Q: What does HSE06 give for a missing Si atom neighboring P substituting for Si in 4H-carborundum in No. 186 (4H polytype, charge -2, spin 1/2, on the hexagonal site of Si and the quasi-cubic site of Si, about C1 symmetry)?
A: The total carbon spin population is 0.96 electrons, the total phosphorus spin population is 0.00 electrons and the total silicon spin population is 0.04 electrons.